Simulation summary

Within MACE-MPA-0 (machine-learned potential), ScCo$_2$Sn intermetallic (P4/mmm, no. 123) (P4/mmm site ordering, fraction of unlike pairs = 67%) is found to have an energy relative to the ordered Fm-3m structure of 114.6 meV atom⁻¹. Ba$_2$ZrGeO$_6$ (P4/mmm, no. 123) (P4/mmm site ordering, fraction of unlike pairs = 33%) was studied in DFT (r2SCAN), where its energy relative to the ordered Fm-3m structure equals 54.49 meV atom⁻¹.